Computed values

crystal; case; method; remark; result
boron interstitial in amorphous Mo2C; starting positions at the largest voids, after relaxation, mean over sites; PBEsol on r²SCAN geometries; "the same calculation in r2SCAN missed its lab check; a learned potential made the glass; single hops understate the barrier to diffusion"; "Em of the easiest single hop 0.80 eV; saddle-point solution energy of the lowest-barrier hop vs. bulk B 0.57 eV"
germanium interstitial in amorphous Ru50Ti50; starting positions at the largest voids, after relaxation, mean over sites; PBEsol on r²SCAN geometries; "the same calculation in r2SCAN missed its lab check; a learned potential made the glass; single hops understate the barrier to diffusion"; Em of the easiest single hop 1.11 eV